formula, space group, case, method, result, experiment
Ba3IrO7, P4/mbm, -, r2SCAN, density 6.84 g/cm³; energy above competing phases 112 meV/atom; cohesive energy 4.95 eV/atom; states at Fermi level 0.38 per eV per atom, -
CuRhLa2, "P2_1/m, #11", -, r2SCAN, density 7.57 g/cm³; energy above competing phases 16 meV/atom; cohesive energy 4.79 eV/atom; states at Fermi level 0.74 per eV per atom, -
In11S16, "P-4m2, #115", -, r2SCAN, density 4.54 g/cm³; energy above competing phases 18 meV/atom; cohesive energy 3.46 eV/atom; states at Fermi level 0.14 per eV per atom, -
tetragonal VPrO4, "I4_1/amd, #141", -, r2SCAN+rVV10, density 4.82 g/cm³; energy above competing phases -233 meV/atom, density 4820 kg/m³
SnMgSc, "I4/mmm, #139", -, r2SCAN, density 4.54 g/cm³; energy above competing phases -20 meV/atom; cohesive energy 3.53 eV/atom; states at Fermi level 0.32 per eV per atom, -
strontium fluorapatite (Sr5P3O12F), -, -, r2SCAN, density 4.12 g/cm³; energy above competing phases -24 meV/atom; cohesive energy 5.84 eV/atom, "density 4.132 g/cm³ (hexagonal, calculated from X-ray cell)"
Sn2Ni2TiSc, "R3m, #160", -, r2SCAN, density 6.82 g/cm³; energy above competing phases 6 meV/atom; cohesive energy 4.70 eV/atom; states at Fermi level 0.55 per eV per atom, -
In2RhY, "Cmcm, #63", non-spin-polarized, r2SCAN+rVV10, density 8.19 g/cm³; cohesive energy 4.60 eV/atom; states at Fermi level 0.546 per eV per atom, -
SnGa3Ba2, "P3m1, #156", -, r2SCAN, density 5.48 g/cm³; energy above competing phases 25 meV/atom; cohesive energy 3.27 eV/atom; states at Fermi level 0.33 per eV per atom, -
In5Ir2Sc4, "Pbam, #55", -, r2SCAN, density 8.27 g/cm³; energy above competing phases 23 meV/atom; cohesive energy 4.51 eV/atom; states at Fermi level 0.49 per eV per atom, -
NpBa2O5, "C2/c, #15", -, r2SCAN, density 6.82 g/cm³; energy above competing phases -23 meV/atom; cohesive energy 6.08 eV/atom, -
In2CdGeAs4, "I-42m, #121", -, r2SCAN+rVV10, density 5.59 g/cm³; energy above competing phases 6 meV/atom; cohesive energy 3.11 eV/atom, -